[r2SCAN+rVV10] K2MgSc2S5 (R3m) (remark: the crystal is unstable): energy to give off solid S = 3.06 eV per S atom
[r²SCAN] KCuThS3 (Cmcm): energy to give off solid S = 1.45 eV per S atom, mass that the first step gives off as S = 3.7 %